Calculated properties

regular Hf-O bond near the interface of an orthorhombic Hf0.5Zr0.5O2(100) film on amorphous SiO2, 0.2 Å into the orthorhombic Hf0.5Zr0.5O2 from interface 1, total charge 0, reaction: among the atoms of Hf-O + HF, a step that breaks Zr-O, Hf-O, Hf-O, Hf-O, Si-O and F-H and forms Zr-O, Hf-O, Hf-O, Si-F and O-H by HISS (remark: one path at one site in one model; an end point may not be fully relaxed; not checked against measurements) -> initial-state energy relative to the isolated neutral site and gas-phase HF -0.33 eV
regular Si-O bond in the near-interface region of SiO2 on the (001) surface of Si0.5Ge0.5 strained to Si, 0.8 Å into the amorphous SiO2 from interface 1, total charge 0, reaction: Si-O + HF → Si-F + H-O by RPBE (remark: one path at one site in one model; an end point may not be fully relaxed; not checked against measurements) -> initial-state energy relative to the isolated neutral site and gas-phase HF 0.38 eV, energy of the transition state with respect to the neutral site plus free HF 2.00 eV, energy of the final state with respect to the neutral site plus free HF 1.68 eV